Within scalar-relativistic LDA, a neutral Be atom interacting with a neutral Pt atom in vacuum (vs. E<sub>cm</sub>, classical scattering on the repulsive part of V(r), lowest state found) (remark: not checked against measurements) is found to have a transport cross-section σ<sub>tr</sub> at E = 100 eV of 2.37 Å², a transport cross-section σ<sub>tr</sub> at E = 300 eV of 1.36 Å², a transport cross-section σ<sub>tr</sub> at E = 1000 eV of 0.643 Å² and a transport cross-section σ<sub>tr</sub> at E = 3000 eV of 0.286 Å².
a neutral Sr atom interacting with a neutral In atom in vacuum (vs. E<sub>cm</sub>, classical scattering on the repulsive part of V(r), lowest state found) was studied in scalar-relativistic LDA (remark: not checked against measurements), where its transport cross-section σ<sub>tr</sub> at E = 100 eV equals 5.21 Å², its transport cross-section σ<sub>tr</sub> at E = 300 eV equals 3.21 Å², its transport cross-section σ<sub>tr</sub> at E = 1000 eV equals 1.80 Å² and its transport cross-section σ<sub>tr</sub> at E = 3000 eV equals 0.950 Å².
Within scalar-relativistic ωB97M-V, a neutral O atom interacting with a neutral Cl atom in vacuum (vs. E<sub>cm</sub>, classical scattering on the repulsive part of V(r), lowest state found) (remark: not checked against measurements) is found to have a transport cross-section σ<sub>tr</sub> at E = 100 eV of 2.01 Å², a transport cross-section σ<sub>tr</sub> at E = 300 eV of 1.20 Å², a transport cross-section σ<sub>tr</sub> at E = 1000 eV of 0.506 Å² and a transport cross-section σ<sub>tr</sub> at E = 3000 eV of 0.200 Å².
Within scalar-relativistic r²SCAN, a neutral Co atom interacting with a neutral Ir atom in vacuum (vs. E<sub>cm</sub>, classical scattering on the repulsive part of V(r), lowest state found) (remark: not checked against measurements) is found to have a transport cross-section σ<sub>tr</sub> at E = 100 eV of 4.04 Å², a transport cross-section σ<sub>tr</sub> at E = 300 eV of 2.68 Å², a transport cross-section σ<sub>tr</sub> at E = 1000 eV of 1.58 Å² and a transport cross-section σ<sub>tr</sub> at E = 3000 eV of 0.889 Å².
a neutral Mn atom interacting with a neutral Se atom in vacuum (vs. E<sub>cm</sub>, classical scattering on the repulsive part of V(r), lowest state found) was studied in scalar-relativistic PBE0 (remark: not checked against measurements), where its transport cross-section σ<sub>tr</sub> at E = 100 eV equals 3.78 Å², its transport cross-section σ<sub>tr</sub> at E = 300 eV equals 2.34 Å², its transport cross-section σ<sub>tr</sub> at E = 1000 eV equals 1.22 Å² and its transport cross-section σ<sub>tr</sub> at E = 3000 eV equals 0.609 Å².
an isolated pair of neutral Li and Zr atoms (lowest electronic state found, classical scattering by the repulsive part of the potential, by centre-of-mass energy) was studied in scalar-relativistic ωB97M-V (remark: not checked against measurements), where its transport cross-section σ<sub>tr</sub> at E = 100 eV equals 2.04 Å², its transport cross-section σ<sub>tr</sub> at E = 300 eV equals 1.03 Å², its transport cross-section σ<sub>tr</sub> at E = 1000 eV equals 0.434 Å² and its transport cross-section σ<sub>tr</sub> at E = 3000 eV equals 0.160 Å².
a neutral C atom interacting with a neutral Na atom in vacuum (vs. E<sub>cm</sub>, classical scattering on the repulsive part of V(r), lowest state found) was studied in scalar-relativistic PBE0 (remark: not checked against measurements), where its transport cross-section σ<sub>tr</sub> at E = 100 eV equals 1.52 Å², its transport cross-section σ<sub>tr</sub> at E = 300 eV equals 0.773 Å², its transport cross-section σ<sub>tr</sub> at E = 1000 eV equals 0.314 Å² and its transport cross-section σ<sub>tr</sub> at E = 3000 eV equals 0.106 Å².
Within scalar-relativistic r²SCAN, a neutral Ga atom interacting with a neutral Hf atom in vacuum (vs. E<sub>cm</sub>, classical scattering on the repulsive part of V(r), lowest state found) (remark: not checked against measurements) is found to have a transport cross-section σ<sub>tr</sub> at E = 100 eV of 4.46 Å², a transport cross-section σ<sub>tr</sub> at E = 300 eV of 2.84 Å², a transport cross-section σ<sub>tr</sub> at E = 1000 eV of 1.62 Å² and a transport cross-section σ<sub>tr</sub> at E = 3000 eV of 0.912 Å².
an isolated pair of neutral Nb and Sn atoms (lowest electronic state found, classical scattering by the repulsive part of the potential, by centre-of-mass energy) was studied in scalar-relativistic LDA (remark: not checked against measurements), where its transport cross-section σ<sub>tr</sub> at E = 100 eV equals 5.26 Å², its transport cross-section σ<sub>tr</sub> at E = 300 eV equals 3.31 Å², its transport cross-section σ<sub>tr</sub> at E = 1000 eV equals 1.85 Å² and its transport cross-section σ<sub>tr</sub> at E = 3000 eV equals 1.00 Å².
Within scalar-relativistic ωB97M-V, a neutral Ge atom interacting with a neutral In atom in vacuum (vs. E<sub>cm</sub>, classical scattering on the repulsive part of V(r), lowest state found) (remark: not checked against measurements; the basis may hold a barely bound electron too tightly) is found to have a transport cross-section σ<sub>tr</sub> at E = 3000 eV of 0.846 Å².
Within scalar-relativistic Hartree-Fock, an isolated pair of neutral P and Kr atoms (lowest electronic state found, classical scattering by the repulsive part of the potential, by centre-of-mass energy) (remark: not checked against measurements) is found to have a transport cross-section σ<sub>tr</sub> at E = 100 eV of 4.03 Å², a transport cross-section σ<sub>tr</sub> at E = 300 eV of 2.27 Å², a transport cross-section σ<sub>tr</sub> at E = 1000 eV of 1.08 Å² and a transport cross-section σ<sub>tr</sub> at E = 3000 eV of 0.504 Å².
Within scalar-relativistic CCSD(T), a neutral B atom interacting with a neutral Te atom in vacuum (vs. E<sub>cm</sub>, classical scattering on the repulsive part of V(r), lowest state found) (remark: not checked against measurements) is found to have a transport cross-section σ<sub>tr</sub> at E = 100 eV of 2.81 Å², a transport cross-section σ<sub>tr</sub> at E = 300 eV of 1.54 Å², a transport cross-section σ<sub>tr</sub> at E = 1000 eV of 0.709 Å² and a transport cross-section σ<sub>tr</sub> at E = 3000 eV of 0.298 Å².